Simulation summary

monoclinic Cr3Se4 / r2SCAN / mean on site force constant (Cr): 128 N/m / mean on site force constant (Se): 114 N/m
Cr(N2H5)2(SO4)2 (chromous hydrazine sulfate) in P-1, triclinic / r2SCAN+rVV10 / mean on site force constant (Cr): 223 N/m / mean on site force constant (N): 893 N/m / mean on site force constant (H): 260 N/m / mean on site force constant (S): 1206 N/m / mean on site force constant (O): 348 N/m
Au3SnP7 in P2_1/m, monoclinic / r2SCAN / mean on site force constant (Au): 86 N/m / mean on site force constant (Sn): 135 N/m / mean on site force constant (P): 206 N/m
Ba2YF7 in P2_1/c, monoclinic / r2SCAN / mean on site force constant (Ba): 113 N/m / mean on site force constant (Y): 284 N/m / mean on site force constant (F): 79 N/m
ScIn2VO6 in R3, rhombohedral / r2SCAN+U / mean on site force constant (Sc): 242 N/m / mean on site force constant (In): 252 N/m / mean on site force constant (V): 283 N/m / mean on site force constant (O): 182 N/m
LiYSe2 in R-3m, rhombohedral / r2SCAN / mean on site force constant (Li): 14 N/m / mean on site force constant (Y): 126 N/m / mean on site force constant (Se): 90 N/m
Pr2Mn2O3Se2 in I4/mmm, tetragonal / r2SCAN / mean on site force constant (Pr): 188 N/m / mean on site force constant (Mn): 100 N/m / mean on site force constant (O): 152 N/m / mean on site force constant (Se): 80 N/m
KSbClF3 in Pbca / r2SCAN / mean on site force constant (K): 35 N/m / mean on site force constant (Sb): 317 N/m / mean on site force constant (Cl): 35 N/m / mean on site force constant (F): 119 N/m
CuGaAlO4 in P4_122, tetragonal / r2SCAN / mean on site force constant (Cu): 214 N/m / mean on site force constant (Ga): 330 N/m / mean on site force constant (Al): 311 N/m / mean on site force constant (O): 251 N/m
Sr2FePtO6 in P2_1/c, monoclinic / r2SCAN+U / mean on site force constant (Sr): 94 N/m / mean on site force constant (Fe): 173 N/m / mean on site force constant (Pt): 696 N/m / mean on site force constant (O): 166 N/m
Sr2PdScO6 in P21/c / r2SCAN / mean on site force constant (Sr): 83 N/m / mean on site force constant (Pd): 619 N/m / mean on site force constant (Sc): 194 N/m / mean on site force constant (O): 167 N/m
SrMn3(P2O7)2 in P2_1/c, monoclinic / r2SCAN+U / mean on site force constant (Sr): 86 N/m / mean on site force constant (Mn): 136 N/m / mean on site force constant (P): 1016 N/m / mean on site force constant (O): 351 N/m